| formula | symmetry | system | method | result |
|---|---|---|---|---|
| chalcopyrite CuAlS₂ | - | - | PBEsol, with HSE06's band energies | p-type weighted mobility 74 cm²/Vs; μ_p in the basal plane of a uniaxial (tetragonal, trigonal or hexagonal) crystal 46 cm²/Vs |
| Al5As3Se3 | Cm | carriers: holes | PBEsol, with HSE06's band energies | p-type weighted mobility 43 cm²/Vs; hole momentum relaxation time 5 fs; absolute value of the Seebeck coefficient S at p = 10¹⁸ cm⁻³ (p-type, same model) 550 μV K⁻¹; HSE06 valence-band density-of-states mass 2.78 mₑ |
| rhombohedral GaSi₂P | R3m | - | PBEsol, with HSE06's band energies | p-type weighted mobility 220 cm²/Vs; μ_p in the basal plane of a uniaxial (tetragonal, trigonal or hexagonal) crystal 620 cm²/Vs |